Simulation summary

According to r²SCAN+rVV10, Br$_{8}$CdRb$_{3}$Tl$_{3}$ (R-3m, No. 166) has a barycentre of the filled part of the Cd 4d band referenced to the valence band edge E$_{v}$ of -7.20 eV, a Br 4p electron count per atom (filled states) of 5.6 and a barycentre of the filled part of the Br 4p band referenced to the valence band edge E$_{v}$ of -1.35 eV.

At the r²SCAN+U+rVV10 level, CaCl$_{9}$Mn$_{2}$Tl$_{3}$ (P-3m1, No. 164) shows a barycentre of the filled part of the Cl 3p band referenced to the valence band edge E$_{v}$ of -1.89 eV.

At the r²SCAN+rVV10 level, AsRb$_{2}$Tl (P2$_{1}$/m, No. 11) shows a barycentre of the filled part of the As 4s band referenced to the valence band edge E$_{v}$ of -9.38 eV, an As 4p electron count per atom (filled states) of 4.1 and a barycentre of the filled part of the As 4p band referenced to the valence band edge E$_{v}$ of -1.06 eV.

According to r²SCAN+rVV10, CsCuScCl5 (C2/c) has a barycentre of the filled part of the Cl 3p band referenced to the valence band edge E$_{v}$ of -3.69 eV.

At the r2SCAN level, CoCu$_{2}$S$_{4}$Si (Pmn2$_{1}$, No. 31) shows a barycentre of the filled part of the S 3p band referenced to the valence band edge E$_{v}$ of -4.44 eV.

According to r²SCAN+rVV10, Ga$_{2}$STe$_{2}$ (Cc, No. 9) has a barycentre of the filled part of the Te 5p band referenced to the valence band edge E$_{v}$ of -2.35 eV, a S 3p electron count per atom (filled states) of 4.6 and a barycentre of the filled part of the S 3p band referenced to the valence band edge E$_{v}$ of -2.29 eV.

According to r²SCAN+rVV10, RbTlSnTe2 (C2/m) has a barycentre of the filled part of the Sn 5s band referenced to the valence band edge E$_{v}$ of -6.43 eV, a Sn 5p electron count per atom (filled states) of 2.2, a Te 5s electron count per atom (filled states) of 1.8, a barycentre of the filled part of the Te 5s band referenced to the valence band edge E$_{v}$ of -10.74 eV, a Te 5p electron count per atom (filled states) of 4.5 and a barycentre of the filled part of the Te 5p band referenced to the valence band edge E$_{v}$ of -2.02 eV.

According to r2SCAN, AgSnAsS4 (Imma) has a barycentre of the filled part of the As 4s band referenced to the valence band edge E$_{v}$ of -9.68 eV, an As 4p electron count per atom (filled states) of 2.5, a S 3p electron count per atom (filled states) of 4.6 and a barycentre of the filled part of the S 3p band referenced to the valence band edge E$_{v}$ of -2.98 eV.

At the r²SCAN+rVV10 level, Ag2ZnSiTe4 (I-4) shows a barycentre of the filled part of the Te 5s band referenced to the valence band edge E$_{v}$ of -11.41 eV, a Te 5p electron count per atom (filled states) of 4.6 and a barycentre of the filled part of the Te 5p band referenced to the valence band edge E$_{v}$ of -2.82 eV.

According to r2SCAN, CoNbSe$_{3}$Tl (P2$_{1}$/m, No. 11) has a barycentre of the filled part of the Nb 4d band referenced to the valence band edge E$_{v}$ of -3.22 eV, a Se 4p electron count per atom (filled states) of 4.5 and a barycentre of the filled part of the Se 4p band referenced to the valence band edge E$_{v}$ of -3.70 eV.

At the r2SCAN level, AgNa$_{2}$PaS$_{4}$ (P2/m, No. 10) shows a barycentre of the filled part of the S 3p band referenced to the valence band edge E$_{v}$ of -2.70 eV.

At the r²SCAN+rVV10 level, La2IBr5 (Pm) shows a barycentre of the filled part of the Br 4p band referenced to the valence band edge E$_{v}$ of -1.89 eV.